DFT results

CaMg2NBi (P4/mmm) / r2SCAN / Voigt–Reuss–Hill shear modulus: 56.80 GPa / Young's modulus (Voigt–Reuss–Hill average): 134.8 GPa / highest Γ-point phonon frequency of the simulation cell: 453.1 cm⁻¹ / polycrystalline Poisson's ratio ν (Hill average): 0.187 / v_L (polycrystal): 5.222 km/s / aggregate shear-wave velocity V_S: 3.240 km/s
Cu10InSn (C2/m), (010) in-plane biaxial strain of -2.4% / PBEsol / average volume per atom: 13 A^3/atom
YOsGe3 (I4mm) / OFR2 / density of states within about 0.2 eV of the Fermi energy: 0.353 states/eV per atom
AlGeO3 (P-31m) / PBEsol (remark: without LO-TO splitting) / highest phonon wavenumber at q = 0 (without LO–TO splitting): 791 cm⁻¹
Zr2AgAl (P4/mmm), +1% uniaxial deformation along [110] / r2SCAN / frequency of the lowest Γ-point optical mode (negative values denote imaginary frequencies): 109.2 cm⁻¹
HfRuRhGa (F-43m) / HSEsol / frequency of the lowest Γ-point optical mode (negative values denote imaginary frequencies): 182.8 cm⁻¹
NbOsSb (F-43m) / HSE06 / average volume per atom: 20 A^3/atom
WVCSi (Pmm2) / LDA+SOC / density of states within about 0.2 eV of the Fermi energy: 0.610 states/eV per atom / average electron speed at the Fermi level: 2.609 10⁵ m/s
BaSr2O3 (Immm) / r²SCAN+rVV10 / enthalpy of formation: -3.0 eV/atom
Ba2AlBiO6 (Fm-3m) / TASK / CBM effective mass: 0.21 m_e
Hf2NiSi2 (Immm), on the lattice of Hf2PdSi2 / HSE06 / density of states within about 0.2 eV of the Fermi energy: 0.508 states/eV per atom
Cs3AuSeS (R3c) / r2SCAN / ρ: 4.583 g/cm³ / ⟨d_NN⟩: 2.951 Å / lattice constant a: 9.688 Å / lattice constant c: 18.90 Å / mean Cs-site bond distance (CN = 6): 3.678 Å